Simulation summary

* Si(100)-(2×1), with one H on each dimer atom, then modified (added HF: 1.7 per nm²), recoil ejection of F from the surface, kick along the outward normal to the F atom, which has 1 F-Si bond to the surface and lies 0.13 Å below the highest atom, 1.18 nm² cell at 0 K: PBEsol on r²SCAN geometries (remark: the same calculation in r2SCAN missed its lab check on differences between elements' cohesive energies) energy cost of removing a neutral fluorine atom with all atomic positions fixed 6.61 eV
* monolayer of MoS2, then modified (added O: 0.7 per nm²), recoil ejection of SO from the surface, SO with 3 S-Mo bonds to the surface given a translational kick straight out along the normal, its S starting 1.47 Å under the highest atom, in a 1.40 nm² cell at 0 K: RPBE on r²SCAN geometries (remark: not checked against measurements) ΔE for removal of neutral SO to infinity (all atoms frozen) 2.88 eV
* β-phase Si3N4(10-10) functionalized with 4.5 NH2 nm⁻² and 4.5 NH nm⁻², recoil ejection of H from the surface, PKA: outermost H with 1 H–N bond to the surface, direction: outward normal, cell: 1.32 nm², temperature: 0 K: HSE06 on r²SCAN geometries (remark: not checked against measurements) energy cost of removing a neutral hydrogen atom with all atomic positions fixed 4.88 eV
* initially bare Al(111), then modified (added Cl: 4.8 per nm²), recoil ejection of Cl from the surface, kick along the outward normal to the Cl atom, which has 1 Cl-Al bond to the surface and is outermost, 0.83 nm² cell at 0 K: PBEsol on r²SCAN geometries (remark: the same calculation in r2SCAN missed its lab check on differences between elements' cohesive energies) energy cost of removing a neutral chlorine atom with all atomic positions fixed 5.18 eV
* H-terminated Si0.5Ge0.5(100)-(2×1) (one H per dimer atom) after addition of 1.6 HCl per nm², recoil ejection of GeH2 from the surface, kick along the outward normal to the group GeH2 as a whole, which has 1 Ge-Ge and 1 Ge-Si bonds to the surface and whose Ge lies 1.82 Å below the highest atom, 1.22 nm² cell at 0 K: RPBE on r²SCAN geometries (remark: not checked against measurements) ΔE for removal of neutral GeH2 to infinity (all atoms frozen) 3.52 eV
* initially bare Cu(100), then modified (added Cl: 3.9 per nm²), recoil ejection of Cl from the surface, kick along the outward normal to the Cl atom, which has 4 Cl-Cu bonds to the surface and is outermost, 1.01 nm² cell at 0 K: RPBE on r²SCAN geometries (remark: the same calculation in r2SCAN missed its lab check on differences between elements' cohesive energies) energy cost of removing a neutral chlorine atom with all atomic positions fixed 2.90 eV
* hydroxylated α-Al2O3(0001), with 15.3 bridging OH per nm², recoil ejection of OH from the surface, OH with 2 O-Al bonds to the surface given a translational kick straight out along the normal, its O starting 0.86 Å under the highest atom, in a 1.37 nm² cell at 0 K: PBEsol on r²SCAN geometries (remark: not checked against measurements) ΔE for removal of neutral OH to infinity (all atoms frozen) 6.91 eV
* AlN(10-10), with one F on each top Al and one H on each top N, recoil ejection of NH from the surface, NH with 3 N-Al bonds to the surface given a translational kick straight out along the normal, its N starting 1.60 Å under the highest atom, in a 0.93 nm² cell at 0 K: PBEsol on r²SCAN geometries (remark: not checked against measurements) ΔE for removal of neutral NH to infinity (all atoms frozen) 8.22 eV